Calculated properties

Formula & System & Theory & Shortest bond length between an Cl atom of the adsorbate and an Zr atom of the surface [Å] & Shortest bond length between an Ga atom of the adsorbate and an O atom of the surface [Å] & Maximum change in Ga–Cl bond length upon adsorption [Å] \\
\hline
adsorption structure of GaCl3 on bare, non-hydroxylated m-ZrO2(-111) & adsorbed without dissociation, 0.75/nm² & r²SCAN+rVV10 & 2.75 & 1.83 & 0.197 \\